Computed values

At the DFT-r2SCAN level, GdY2SbO7 (space group Cmcm) shows a nearest neighbours (Sb–O) of 1.97 Å, a nearest neighbours (Y–O) of 2.19 Å and a nearest neighbours (Gd–O) of 2.33 Å. At the r2SCAN+rVV10 level, C10H20N4O4S (space group P-1) shows an elastic constant (C44) of 33.8 GPa, an elastic constant (C55) of 12.3 GPa, an elastic constant (C66) of 12.2 GPa, an elastic constant (C14) of 8.6 GPa, an elastic constant (C15) of -4.6 GPa and an elastic constant (C16) of -4.7 GPa. At the DFT-r2SCAN level, the strontium copper gold germanide Sr$_{2}$Cu$_{4}$AuGe$_{3}$ (space group P$\bar{4}$m2) shows an absorption of a small sphere in water (400 to 700 nm) of 28 μm²/μm³ and an absorption of a small sphere in water (700 to 1350 nm) of 5.3 μm²/μm³. At the DFT-r2SCAN level, intermetallic Ti$_{5}$Ru (space group P4/mmm) shows an elastic constant (C11) of 256 GPa, an elastic constant (C12) of 72.8 GPa, an elastic constant (C13) of 98.6 GPa, an elastic constant (C33) of 159 GPa, an elastic constant (C44) of 69.8 GPa and an elastic constant (C66) of 46.3 GPa. At the r2SCAN+U level, the cesium bismuth plutonium oxide Cs$_{2}$BiPuO$_{6}$ (space group Fm$\bar{3}$m) shows a quadrupole coupling size (O) of 5.31 MHz and a highest NQR line (O) of 1.59 MHz. At the DFT-r2SCAN level, the vanadium iron silicide VFeSi (space group Amm2) shows a states at the Fermi level per eV per atom of its element (V 3d) of 1.23, a states at the Fermi level per eV per atom of its element (Fe 3d) of 0.56 and a states at the Fermi level per eV per atom of its element (Si 3p) of 0.091. At the r2SCAN+rVV10 level, the thallium radium bromide Tl$_{2}$RaBr$_{8}$ (space group C2/m) shows a hole mass (along b) of 0.59 m_e, a hole mass (at 13° from c) of 5.0 m_e and a hole mass (at 13° from the normal to the bc plane) of 9.5 m_e. At the r2SCAN+U+rVV10 level, K2LiCu2Cl6 (space group C2/m) shows a theoretical band gap of 0.00 eV. According to DFT-r2SCAN, the calcium cobalt ruthenium boride Ca$_{2}$CoRu$_{3}$B$_{4}$ (space group P$\bar{4}$m2) has an absorption of a small sphere in water (400 to 700 nm) of 14 μm²/μm³ and an absorption of a small sphere in water (700 to 1350 nm) of 6.1 μm²/μm³. At the DFT-r2SCAN level, ScNbCu (space group P4/nmm) shows an elastic constant (C11) of 162 GPa, an elastic constant (C12) of 63.0 GPa, an elastic constant (C13) of 78.3 GPa, an elastic constant (C33) of 170 GPa, an elastic constant (C44) of 27.8 GPa and an elastic constant (C66) of 76.8 GPa. At the DFT-r2SCAN level, Ra2Nb2O7 (space group Cmc21) shows an electrons per atom (filled shells, Nb 4d) of 2.6, a band centre from the valence band top (filled shells, Nb 4d) of -3.43 eV, an electrons per atom (filled shells, O 2p) of 5.0 and a band centre from the valence band top (filled shells, O 2p) of -2.15 eV. At the DFT-r2SCAN level, the yttrium gold carbide Y$_{2}$AuC (space group P6$_{3}$/mmc) shows a width of hyperbolic range of 0.00 eV and a mean interband ε2 from 800 to 2500 nm of 15. According to DFT-r2SCAN, K$_{2}$H$_{7}$P$_{3}$O$_{9}$ (space group P$\bar{1}$) has an electron density of states mass of 5.6 m_e, an effective density of conduction states at 300 K of 3.3e+20 per cm³, a distance to the next conduction band of 0.09 eV, a hole mass of 14 m_e, a hole density of states mass of 16 m_e and an effective density of valence states at 300 K of 1.7e+21 per cm³. According to r2SCAN+rVV10, the rubidium manganese chromium selenide Rb$_{2}$MnCr$_{2}$Se$_{6}$ (space group C2/m) has a quadrupole coupling size (Mn) of 6.71 MHz, a highest NQR line (Mn) of 2.00 MHz, a field gradient Vzz (Cr) of 0.89 ×10²¹ V/m², a field gradient's asymmetry (Cr) of 0.04, a quadrupole coupling size (Cr) of 3.22 MHz and a highest NQR line (Cr) of 1.61 MHz. At the DFT-HSE06 level, the rubidium potassium gold phosphide Rb$_{3}$K$_{2}$AuP$_{2}$ (space group R$\bar{3}$m) shows a theoretical band gap of 1.80 eV. At the r2SCAN+rVV10 level, PuCl$_{2}$F$_{2}$ (space group Cmmm) shows a site moments (Pu) of 3.42 μB, a site moments (Cl) of -0.04 μB and a site moments (F) of -0.04 μB.